Calculated properties

With r²SCAN with semicore states, we obtain for an O atom (bonded to 2 In and 1 Zn at 1.93 to 2.10 Å) in amorphous InGaZnO4 quenched at 3 K/ps (defect-free, melt-quenched sample 3) (remark: such values missed their lab check; a learned potential made the glass) a ¹⁷O QCC (C_Q) of 4.28 MHz.

With r²SCAN with semicore states, we obtain for an O atom (bonded to 3 In and 1 Ga at 1.87 to 2.41 Å) in a-InGaO (In:Ga = 1:1) (defect-free, melt-quenched sample 4) (remark: such values missed their lab check; a learned potential made the glass) a ¹⁷O QCC (C_Q) of 3.15 MHz.

Calculations on an O atom (bonded to 1 In and 2 Ga; 3.95 Å from the defect) at interstitial H (charge +1; as a hydroxyl; nearest metals Ga at 2.5 Å, Ga at 2.6 Å, In at 2.9 Å, In at 3.3 Å and Zn at 3.5 Å) in a-InGaZnO (In:Ga:Zn = 1:3:2) with LAK on r²SCAN geometries (remark: such values missed their lab check; a learned potential made the glass) yield a ¹⁷O QCC (C_Q) of 4.62 MHz.

With DFT-r2SCAN, we obtain for an O atom (bonded to 1 Ga and 2 Zn; 3.79 Å from the defect) at interstitial H (charge -1; as a hydroxyl; nearest metals In at 2.3 Å, In at 2.5 Å, Zn at 2.5 Å, In at 2.6 Å and In at 2.8 Å) in a-InGaZnO (In:Ga:Zn = 4:2:3) (remark: such values missed their lab check; a learned potential made the glass; metals trap two of the electrons, and in HSE06 such forms are almost never as stable as charge +1) a ¹⁷O QCC (C_Q) of 5.17 MHz and a quadrupolar asymmetry parameter ηQ of 0.63.

Calculations on an O atom (bonded to 2 Ga and 1 Zn at 1.83 to 1.93 Å) in a-InGaZnO (In:Ga:Zn = 2:1:1) (defect-free, melt-quenched sample 6) with HSE06 on r²SCAN geometries (remark: such values missed their lab check; a learned potential made the glass) yield a ¹⁷O QCC (C_Q) of 6.70 MHz.

Calculations on an O atom (bonded to 4 Zn; 3.32 Å from the defect) at an O vacancy (charge 0; the missing O was bonded to 1 Ga and 3 Zn; nearest metals Ga at 1.4 Å, Zn at 1.7 Å, Zn at 2.0 Å, Zn at 2.2 Å and In at 2.9 Å) in a-InGaZnO (In:Ga:Zn = 1:1:2) with LAK on r²SCAN geometries (remark: such values missed their lab check; a learned potential made the glass) yield a ¹⁷O QCC (C_Q) of -1.94 MHz.

With r²SCAN with semicore states, we obtain for an O atom (bonded to 3 Ga at 1.87 to 2.15 Å) in amorphous Ga2O3 (defect-free, melt-quenched sample 2) (remark: such values missed their lab check; a learned potential made the glass) a ¹⁷O QCC (C_Q) of 5.02 MHz.

With LAK on r²SCAN geometries, we obtain for an O atom (bonded to 1 In and 2 Ga; 3.48 Å from the defect) at an O vacancy (charge 0; the missing O was bonded to 2 In, 1 Ga and 1 Zn; nearest metals Zn at 1.8 Å, In at 1.8 Å, Ga at 2.3 Å, In at 2.6 Å and Zn at 3.3 Å) in a-InGaZnO (In:Ga:Zn = 1:3:6) (remark: such values missed their lab check; a learned potential made the glass; it may ionize in a larger cell) a ¹⁷O QCC (C_Q) of 4.05 MHz.

Calculations on an O atom (bonded to 4 In at 2.14 to 2.32 Å) in a-InZnO (In:Zn = 5:1) (defect-free, melt-quenched sample 1) with r²SCAN with semicore states (remark: such values missed their lab check; a learned potential made the glass) yield a ¹⁷O QCC (C_Q) of -1.78 MHz.

With LAK on r²SCAN geometries, we obtain for an O atom (bonded to 2 In, 1 Ga and 1 Zn; 3.59 Å from the defect) at an O vacancy holding one H (charge +1; as H on metal; the missing O was bonded to 2 In, 1 Ga and 1 Zn; nearest metals In at 2.0 Å, In at 2.2 Å, Zn at 2.5 Å, Ga at 2.8 Å and Zn at 3.6 Å) in a-InGaZnO (In:Ga:Zn = 5:1:3) (remark: such values missed their lab check; a learned potential made the glass; the structure isn't a minimum in HSE06) a ¹⁷O QCC (C_Q) of 2.28 MHz.

Calculations on an O atom (bonded to 1 In and 2 Ga at 1.80 to 2.10 Å) in a-InGaZnO (In:Ga:Zn = 2:2:1) (defect-free, melt-quenched sample 1) with HSE06 on r²SCAN geometries (remark: such values missed their lab check; a learned potential made the glass) yield a ¹⁷O QCC (C_Q) of 5.32 MHz.

With LAK on r²SCAN geometries, we obtain for an O atom (of a hydroxyl; neighbours Zn at 1.98 Å (which has 5 O), Zn at 2.11 Å (4 O), In at 2.28 Å (5 O); H at 0.994 Å; 0.99 Å from the defect) at an O vacancy holding two H (charge +2; as one H on metal and a hydroxyl; the missing O was bonded to 2 In, 1 Ga and 1 Zn; nearest metals In at 2.1 Å, Zn at 2.2 Å, In at 2.2 Å, Ga at 2.4 Å and Ga at 3.7 Å) in a-InGaZnO (In:Ga:Zn = 10:1:1) (remark: such values missed their lab check; a learned potential made the glass) a ¹⁷O QCC (C_Q) of -5.29 MHz and a quadrupolar asymmetry parameter ηQ of 0.68.

With LAK on r²SCAN geometries, we obtain for an O atom (bonded to 1 In and 3 Zn; 3.23 Å from the defect) at an O vacancy (charge 0; the missing O was bonded to 2 In and 1 Ga; nearest metals Ga at 1.5 Å, In at 1.8 Å, Zn at 3.2 Å, In at 3.3 Å and Zn at 3.4 Å) in a-InGaZnO (In:Ga:Zn = 5:1:6) (remark: such values missed their lab check; a learned potential made the glass; includes a lasting rearrangement of the glass) a ¹⁷O QCC (C_Q) of 2.50 MHz.

Calculations on an O atom (bonded to 2 In and 2 Zn at 1.94 to 2.31 Å) in a-InZnO (In:Zn = 1:3) (defect-free, melt-quenched sample 3) with r²SCAN with semicore states (remark: such values missed their lab check; a learned potential made the glass) yield a ¹⁷O QCC (C_Q) of 3.53 MHz.

With LAK on r²SCAN geometries, we obtain for an O atom (bonded to 1 In and 3 Zn; 3.38 Å from the defect) at an O vacancy (charge 0; the missing O was bonded to 4 Zn; nearest metals Zn at 1.5 Å, Zn at 1.8 Å, Zn at 2.0 Å, Zn at 2.4 Å and Zn at 3.2 Å) in a-InZnO (In:Zn = 1:5) (remark: such values missed their lab check; a learned potential made the glass) a ¹⁷O QCC (C_Q) of -2.17 MHz.

Calculations on an O atom (bonded to 4 Zn; 3.38 Å from the defect) at interstitial H (charge +1; as a hydroxyl; nearest metals Zn at 2.3 Å, Zn at 2.5 Å, Zn at 2.5 Å, In at 2.6 Å and Ga at 2.7 Å) in a-InGaZnO (In:Ga:Zn = 1:1:4) with DFT-r2SCAN (remark: such values missed their lab check; a learned potential made the glass) yield a ¹⁷O QCC (C_Q) of -2.94 MHz and a quadrupolar asymmetry parameter ηQ of 0.22.

With LAK on r²SCAN geometries, we obtain for an O atom (bonded to 3 Ga; 2.62 Å from the defect) at an O vacancy holding one H (charge +1; as H on metal; the missing O was bonded to 3 Ga; nearest metals Ga at 1.9 Å, Ga at 2.1 Å, Ga at 2.3 Å, In at 3.0 Å and Ga at 3.4 Å) in a-InGaO (In:Ga = 1:5) (remark: such values missed their lab check; a learned potential made the glass) a ¹⁷O QCC (C_Q) of 6.51 MHz.